Simulation summary

HNMe2 adsorbed on bare cubic TaN(100), distorted, coverage 0.65 per nm², intact
functional: r2SCAN+rVV10
remark: the thin slab distorts; the surface is metastable, as it has a lower form
net Bader charge of the adsorbate: 0.02 e
adsorption-induced work function change: -0.52 eV

Al(C2H5)3Br adsorbate on Al3Ti(110), Al-terminated
functional: rev-vdW-DF2
net Bader charge of the adsorbate: -0.87 e
adsorption-induced work function change at a coverage of one adsorbate per 1.4 nm²: 0.30 eV
highest adsorbate normal-mode frequency (harmonic approximation): 2999 1/cm

dried a-SiO2 slab with a free OH coverage of 1.4 nm⁻² and strained Si exposed at the surface, N atom (in C3H8N; bonded to 2 C, and to Si of the surface) of reacted Hf(NEtMe)4 (split into C6H16HfN2 (on O and Si) and 2 × C3H8N (on Si)), coverage 0.69 per nm²
functional: r2SCAN ΔSCF on r2SCAN+rVV10 geometries
remark: not checked against measurements; one small patch, and a learned potential made the glass; the surface is metastable, as it has a lower form; other products may be lower
nitrogen 1s core-level shift (CLS) from the N site with 2 C and one Hf as nearest neighbours in an isolated Hf(NEtMe)4 molecule: 1.06 eV
N 1s BE shift due to initial-state effects, relative to N coordinated by 2 C and Hf in gas-phase TEMAH: 1.22 eV
N 1s core-level shift (final-state part only) vs. N bonded to 2 C and Hf in gas-phase tetrakis(ethylmethylamino)hafnium: -0.16 eV

SiO2-covered Si(001) (model #2), Si atom (bonded to 1 H at 1.50 Å, 1 O at 1.74 Å and 3 Si at 2.39 to 2.50 Å; bonded to the added H; 0.8 Å into the Si from the interface) at interstitial H (charge -1; at the interface) in a stack
functional: HSE06 ΔSCF
remark: atoms' shifts narrowly missed their lab check; one small model of the interface; the frozen core made Si's shifts 12% too large in test molecules
Si 2p binding energy shift with respect to the same atom without the defect: -0.80 eV